Computed values

r2SCAN molecular dynamics gives the recoil ejection of O from the surface of hydroxylated m-HfO2 (001) bearing 7.6 bridge-bonded OH groups per nm² (kick along the outward normal to the O atom, which has 2 O-Hf bonds to the surface and lies 0.78 Å below the highest atom, 1.06 nm² cell at 0 K) (remark: not checked against measurements) an outward kinetic energy left to the O once it has escaped (estimated after a recoil of 11.66 eV) of 0.64 eV and an outward kinetic energy left to the O once it has escaped (estimated after a recoil of 13.89 eV) of 3.00 eV.

r2SCAN molecular dynamics predicts that the recoil ejection of O from the surface of fluorinated α-Al2O3(0001), with 15.3 bridging F per nm² (kick 25° from the outward normal at a random open azimuth to the O atom, which has 4 O-Al bonds to the surface and lies 2.07 Å below the highest atom, 1.37 nm² cell at 0 K) (remark: not checked against measurements) has an outward kinetic energy left to the O once it has escaped (estimated after a recoil of 20.51 eV) of 0.53 eV.